Simulation summary

the reactant complex of the gas-phase protolysis WH2Cp2 + HCl → WHCp2Cl + H2 (singlet) was studied in ωB97M-V//ωB97X-D3(BJ) (remark: not checked against measurements), where its relative enthalpy at 298 K (vs. separated reactants) equals -33.5 kJ mol⁻¹. an intermediate of the gas-phase ligand exchange Mo(N(CH3)2)4 + Al(CH3)2Cl → Mo(N(CH3)2)3Cl + Al(N(CH3)2)(CH3)2 (singlet, with both the old and the new bonds) was studied in PW6B95-D3(BJ)//ωB97X-D3(BJ) (remark: not checked against measurements), where its relative enthalpy at 298 K (vs. separated reactants) equals -135.4 kJ mol⁻¹. the product adduct in the gas-phase ligand-exchange reaction of MoCl$_4$ with AlH$_3$ to give MoHCl$_3$ and AlH$_2$Cl (triplet state) was studied in ωB97M-V//ωB97X-D3(BJ) (remark: not checked against measurements), where its relative enthalpy at 298 K (vs. separated reactants) equals -171.6 kJ mol⁻¹. the product complex of the gas-phase ligand exchange IrCp(CO)2 + Al(CH3)3 → Ir(CH3)(CO)2 + Al(CH3)2Cp (singlet) was studied in PBE0-D3(BJ)//ωB97X-D3(BJ) (remark: not checked against measurements), where its relative enthalpy at 298 K (vs. separated reactants) equals -12.6 kJ mol⁻¹. the reactant complex (RC) for the ligand-exchange reaction ScCl$_3$ + AlH(CH$_3$)$_2$ → ScHCl$_2$ + Al(CH$_3$)$_2$Cl in the gas phase (singlet state) was studied in ωB97M-V//ωB97X-D3(BJ) (remark: not checked against measurements), where its relative enthalpy at 298 K (vs. separated reactants) equals -137.7 kJ mol⁻¹. Within PW6B95-D3(BJ)//ωB97X-D3(BJ), the reactant complex of the gas-phase oxidative addition Ir(acac)(cod) + HCl → IrH(acac)(cod)Cl (singlet; acac: acetylacetonate, cod: 1,5-cyclooctadiene) (remark: not checked against measurements) is found to have a relative enthalpy at 298 K (vs. separated reactants) of -33.0 kJ mol⁻¹. the product complex of the gas-phase silylation Hf(N(CH3)2)4 + SiH4 → Hf(N(CH3)2)3(SiH3) + HN(CH3)2 (singlet state) was studied in ωB97M-V//ωB97X-D3(BJ) (remark: not checked against measurements), where its relative enthalpy at 298 K (vs. separated reactants) equals 15.1 kJ mol⁻¹. the product adduct in the gas-phase ligand-exchange reaction of In(CH$_3$)$_3$ with SiH$_2$I$_2$ to give In(CH$_3$)$_2$I and SiH$_2$ICH$_3$ (singlet state) was studied in ωB97M-V//ωB97X-D3(BJ) (remark: not checked against measurements), where its relative enthalpy at 298 K (vs. separated reactants) equals -148.9 kJ mol⁻¹. Within PW6B95-D3(BJ)//ωB97X-D3(BJ), the reactant complex (RC) for the ligand-exchange reaction CuCl + SiH$_2$Cl$_2$ → CuH + SiHCl$_3$ in the gas phase (singlet state) (remark: not checked against measurements) is found to have a relative enthalpy at 298 K (vs. separated reactants) of -83.3 kJ mol⁻¹. the reactant complex of the gas-phase reaction Ru(C2H5)Cp(CO) + SiH3OH → RuH(OSiH3)(C2H5)Cp(CO) (singlet; second reactant: a molecular model of a lone silanol, in its smallest model; surface modeled: silica) was studied in PW6B95-D3(BJ)//ωB97X-D3(BJ) (remark: not checked against measurements), where its relative enthalpy at 298 K (vs. separated reactants) equals -29.3 kJ mol⁻¹. Within PBE0-D3(BJ)//ωB97X-D3(BJ), an intermediate of the gas-phase silylation Rh(cod)Cp + SiH4 → Rh(SiH3)(cod) + CpH (singlet, whose only reacting bonds are the old Rh-C and the new Rh-Si; cod: 1,5-cyclooctadiene) (remark: not checked against measurements) is found to have a relative enthalpy at 298 K (vs. separated reactants) of 71.4 kJ mol⁻¹. an intermediate in the gas-phase ligand metathesis NbBr$_5$ + Al(CH$_3$)$_3$ → Nb(CH$_3$)Br$_4$ + Al(CH$_3$)$_2$Br (on the singlet surface, new bonds made with the old ones still present) was studied in PW6B95-D3(BJ)//ωB97X-D3(BJ) (remark: not checked against measurements), where its relative enthalpy at 298 K (vs. separated reactants) equals -79.4 kJ mol⁻¹. Within PBE0-D3(BJ)//ωB97X-D3(BJ), the reactant complex of the gas-phase abstraction Ir(acac)(cod) + H → Ir(cyclo[CH2CH2CHCHCH2CHCHCH])(acac) + H2 (doublet; acac: acetylacetonate, cod: 1,5-cyclooctadiene) (remark: not checked against measurements) is found to have a relative enthalpy at 298 K (vs. separated reactants) of -125.5 kJ mol⁻¹. Within r2SCAN-D4//ωB97X-D3(BJ), the reactant complex (RC) for the ligand-exchange reaction TaBr$_5$ + Al(C$_2$H$_5$)$_3$ → Ta(C$_2$H$_5$)Br$_4$ + Al(C$_2$H$_5$)$_2$Br in the gas phase (singlet state) (remark: not checked against measurements) is found to have a relative enthalpy at 298 K (vs. separated reactants) of -34.8 kJ mol⁻¹. Within r2SCAN-D4//ωB97X-D3(BJ), an intermediate in the gas-phase ligand metathesis Ga(CH$_3$)$_3$ + TiCl$_4$ → Ga(CH$_3$)$_2$Cl + Ti(CH$_3$)Cl$_3$ (on the singlet surface, new bonds made with the old ones still present) (remark: not checked against measurements) is found to have a relative enthalpy at 298 K (vs. separated reactants) of 1.8 kJ mol⁻¹. Within ωB97M-V//ωB97X-D3(BJ), the reactant complex (RC) for the ligand-exchange reaction MoO$_2$Br$_2$ + Al(CH$_3$)$_2$Cl → MoO$_2$BrCl + Al(CH$_3$)$_2$Br in the gas phase (singlet state) (remark: not checked against measurements) is found to have a relative enthalpy at 298 K (vs. separated reactants) of -71.9 kJ mol⁻¹. an intermediate species in the formation of Mo(BCl$_2$O)Cl$_5$ from MoOCl$_4$ and BCl$_3$ by gas-phase addition (on the singlet surface, new bonds made with the old ones still present) was studied in PBE0-D3(BJ)//ωB97X-D3(BJ) (remark: not checked against measurements), where its relative enthalpy at 298 K (vs. separated reactants) equals 24.9 kJ mol⁻¹. Within PBE0-D3(BJ)//ωB97X-D3(BJ), the reactant complex of the gas-phase oxidative addition Ir(EtCp) + NH3 → IrH(EtCp)(NH2) (triplet state) (remark: not checked against measurements; strong spin-orbit coupling is left out) is found to have a relative enthalpy at 298 K (vs. separated reactants) of -157.0 kJ mol⁻¹. the reactant-complex minimum on the gas-phase potential energy surface for the oxidative addition Ru(CH$_2$CHCHCH$_2$)(CO)$_2$ + HCl → RuH(CH$_2$CHCHCH$_2$)Cl(CO)$_2$ (singlet state) was studied in r2SCAN-D4//ωB97X-D3(BJ) (remark: not checked against measurements), where its relative enthalpy at 298 K (vs. separated reactants) equals -40.5 kJ mol⁻¹. Within ωB97M-V//ωB97X-D3(BJ), the reactant complex of the gas-phase abstraction CuI + CH3 → Cu + CH3I (spin-1/2 state) (remark: not checked against measurements) is found to have a relative enthalpy at 298 K (vs. separated reactants) of -102.0 kJ mol⁻¹. the reactant complex of the gas-phase reaction MoCl5 + HOSiH2OSiH2OH → Mo(OSiH2OSiH2OH)Cl4 + HCl (doublet; path: proton relay through the neighboring OH; second reactant: a molecular model of a pair of neighbouring silanols; surface modeled: silica) was studied in ωB97M-V//ωB97X-D3(BJ) (remark: not checked against measurements), where its relative enthalpy at 298 K (vs. separated reactants) equals -70.3 kJ mol⁻¹. Within r2SCAN-D4//ωB97X-D3(BJ), the reactant complex of the gas-phase reaction CoCp(CO) + Si(NH2)(OSiH3)3 → CoH(NHSi(OSiH3)3)Cp(CO) (triplet; second reactant: a molecular model of an amino group on oxide; surface modeled: silicon oxynitride) (remark: not checked against measurements) is found to have a relative enthalpy at 298 K (vs. separated reactants) of -54.8 kJ mol⁻¹. Within PW6B95-D3(BJ)//ωB97X-D3(BJ), the reactant complex of the gas-phase ligand exchange ScCp2Cl + BH3 → ScHCp2 + BH2Cl (singlet) (remark: not checked against measurements) is found to have a relative enthalpy at 298 K (vs. separated reactants) of -69.8 kJ mol⁻¹. Within r2SCAN-D4//ωB97X-D3(BJ), an intermediate of the gas-phase oxidative addition Ni(CO)3 + SiH2Cl2 → Ni(SiH2Cl)Cl(CO)3 (singlet, with both the old and the new bonds, off the path) (remark: not checked against measurements) is found to have a relative enthalpy at 298 K (vs. separated reactants) of 21.8 kJ mol⁻¹. Within r2SCAN-D4//ωB97X-D3(BJ), the reactant complex of the gas-phase ligand exchange RhF6 + AlH(CH3)2 → RhHF5 + Al(CH3)2F (quartet) (remark: not checked against measurements) is found to have a relative enthalpy at 298 K (vs. separated reactants) of -305.9 kJ mol⁻¹. the initial complex formed between Ga(CH$_3$)$_3$ and HCOOH in the gas phase before protolytic cleavage to Ga(HCOO)(CH$_3$)$_2$ and CH$_4$ (singlet state) was studied in PBE0-D3(BJ)//ωB97X-D3(BJ) (remark: not checked against measurements), where its relative enthalpy at 298 K (vs. separated reactants) equals -48.5 kJ mol⁻¹. the reactant complex of the gas-phase protolysis Ir(C2H4)2Cp + HCl → Ir(C2H4)2Cl + CpH (singlet state) was studied in r2SCAN-D4//ωB97X-D3(BJ) (remark: not checked against measurements), where its relative enthalpy at 298 K (vs. separated reactants) equals -33.7 kJ mol⁻¹. the product adduct in the gas-phase ligand-exchange reaction of MoO$_2$F$_2$ with AlH(CH$_3$)$_2$ to give MoH(O)$_2$F and Al(CH$_3$)$_2$F (singlet state) was studied in PBE0-D3(BJ)//ωB97X-D3(BJ) (remark: not checked against measurements), where its relative enthalpy at 298 K (vs. separated reactants) equals -171.7 kJ mol⁻¹. the initial complex formed between Al(C$_2$H$_5$)$_3$ and N$_2$H$_4$ in the gas phase before protolytic cleavage to Al(NH$_2$NH)(C$_2$H$_5$)$_2$ and C$_2$H$_6$ (singlet state) was studied in r2SCAN-D4//ωB97X-D3(BJ) (remark: not checked against measurements), where its relative enthalpy at 298 K (vs. separated reactants) equals -109.3 kJ mol⁻¹. Within PW6B95-D3(BJ)//ωB97X-D3(BJ), the product complex of the gas-phase reaction Hf(CH3O)(MeCp)2(CH3) + SiH(NH2)3 → HfH(CH3O)(MeCp)2 + Si(CH3)(NH2)3 (singlet; second reactant: a molecular model of a hydride on nitride; surface modeled: silicon nitride) (remark: not checked against measurements) is found to have a relative enthalpy at 298 K (vs. separated reactants) of -53.2 kJ mol⁻¹. the reactant complex of the gas-phase ligand exchange SiCl(CH3)3 + BH3 → SiHCl(CH3)2 + BH2CH3 (singlet) was studied in PBE0-D3(BJ)//ωB97X-D3(BJ) (remark: not checked against measurements), where its relative enthalpy at 298 K (vs. separated reactants) equals -32.5 kJ mol⁻¹. Within PW6B95-D3(BJ)//ωB97X-D3(BJ), the reactant complex of the gas-phase abstraction Ti(N(CH3)2)4 + CH3 → Ti(CH3NCH2)(N(CH3)2)3 + CH4 (spin-1/2 state) (remark: not checked against measurements) is found to have a relative enthalpy at 298 K (vs. separated reactants) of -8.9 kJ mol⁻¹.